First-principles data

GGA-PBEsol run on rhombohedral Mg₂AsBr (R3̄m, No. 166), pressure: 10 GPa finished: density of states within about 0.2 eV of the Fermi energy = 0.249 states/eV per atom, average Fermi velocity = 4.234 10⁵ m/s
r²SCAN+D3(BJ) run on monoclinic PtZrAs₂Cl₂ (P2/m, No. 10), pressure: 4.5 GPa finished: density of states within about 0.2 eV of the Fermi energy = 0.342 states/eV per atom
AM05 run on SrAlGa (P-6m2) finished: density of states within about 0.2 eV of the Fermi energy = 0.532 states/eV per atom, average Fermi velocity = 4.779 10⁵ m/s
PW91 run on tetragonal ZnPtTaSc (P4mm, No. 99) finished: density of states within about 0.2 eV of the Fermi energy = 0.702 states/eV per atom, average Fermi velocity = 3.682 10⁵ m/s
vdW-DF-cx run on orthorhombic ScB₃N₄ (Pmm2, No. 25), constrained to the AlB₃N₄ lattice finished: density of states within about 0.2 eV of the Fermi energy = 0.165 states/eV per atom
rSCAN run on monoclinic GeSi₃C₃Sn (Pm, No. 6) finished: density of states within about 0.2 eV of the Fermi energy = 0.081 states/eV per atom
GGA-PBEsol run on cubic ReW₃ (Pm3̄n, No. 223) finished: density of states within about 0.2 eV of the Fermi energy = 0.847 states/eV per atom
GGA-PBE run on monoclinic ordered CoNiSi₀.₅Ge₁.₅ (Pm, No. 6) finished: density of states within about 0.2 eV of the Fermi energy = 0.398 states/eV per atom
PBE+D3(BJ)+SOC run on tetragonal copper monoselenide (P4/nmm, No. 129), ε_[100] = -2.25%, uniaxial finished: density of states within about 0.2 eV of the Fermi energy = 0.666 states/eV per atom, average Fermi velocity = 4.668 10⁵ m/s
MS2 run on rhombohedral ordered Ta₀.₅Nb₀.₅C (R3̄m, No. 166), -1% (0001) biaxial strain finished: density of states within about 0.2 eV of the Fermi energy = 0.315 states/eV per atom, average Fermi velocity = 7.954 10⁵ m/s
GGA-PBE run on rhombohedral ordered Sn₀.₁₂₅Si₀.₃₇₅Ge₀.₅ (R3m, No. 160), -2.25% (0001) biaxial strain finished: density of states within about 0.2 eV of the Fermi energy = 0.099 states/eV per atom, strain energy = 11.83 meV per atom, mean in-plane stress σ_∥ (positive = tensile) = -3.477 GPa
r²SCAN run on WMo3C4 (Pmm2), +1.6% biaxial strain in the (001) plane finished: density of states within about 0.2 eV of the Fermi energy = 0.184 states/eV per atom, strain energy = 13.06 meV per atom, mean in-plane stress σ_∥ (positive = tensile) = 12.39 GPa
r²SCAN run on tetragonal Fe₂BaP₂ (I4/mmm, No. 139) finished: density of states within about 0.2 eV of the Fermi energy = 0.486 states/eV per atom
LDA run on rock-salt yttrium bismuthide finished: density of states within about 0.2 eV of the Fermi energy = 0.152 states/eV per atom, average Fermi velocity = 7.575 10⁵ m/s
LAK run on Nb4CN3 (Cmmm), +1.5% shear strain between [001] and [100] finished: density of states within about 0.2 eV of the Fermi energy = 0.363 states/eV per atom
GGA-PBE run on orthorhombic CuMg₂O₃ (Immm, No. 71), ε_[010] = +0.8%, uniaxial finished: density of states within about 0.2 eV of the Fermi energy = 0.474 states/eV per atom, spin polarisation near the Fermi level = -76.12 %, largest atomic spin magnetic moment = 0.588 μ_B, strain energy = 0.135 meV per atom, uniaxial stress (+ tensile, − compressive) = 1.193 GPa